Computed values

Q: What does transition-state theory on r2SCAN+rVV10 give for the reaction [C4H9S]* + MoCl5 → Cl* + [C4H9S]MoCl4 at a full inhibitor layer of butanethiol (bound by BuSH → C4H9S* + H*; 0.7 per nm²) on dried amorphous SiO2 surface exposing strained Si sites (free OH density 1.4 nm⁻²) (A = 1.45 nm², P = 10 Pa) (remark: not checked against measurements; an unconfirmed saddle; one patch of a glass that a learned potential made; the slab has a lower form; with estimated vibrations)?
A: The log10 of the site-normalised net rate (s⁻¹) at 250 °C, parallel reactions not considered is -2.8, the log10 of the site-normalised net rate (s⁻¹) at 400 °C, parallel reactions not considered is -2.5 and the log10 of the site-normalised net rate (s⁻¹) at 550 °C, parallel reactions not considered is -2.3.